Simulation summary

The reaction OH* + CF3C2H4SH → C3H4F3S* + H2O on a-SiO2 (4.1 OH/nm²) (surface cell area 1.45 nm², p = 10 Pa) was studied in transition-state theory on optB88-vdW//r2SCAN+rVV10 (remark: r2SCAN+rVV10 missed its lab check on sticking probabilities; an unconfirmed saddle; one patch of a glass that a learned potential made; the slab has a lower form; with estimated vibrations), where its Arrhenius parameter Ea for the rate constant from the adsorbed state at 250 °C equals 1.42 eV, its log10(k/s⁻¹) from the adsorbed state at 250 °C equals -1.7, its log10 of the backward rate constant (s⁻¹) at 250 °C equals 9.1 and its log10 of the reaction probability at 250 °C equals -10.9.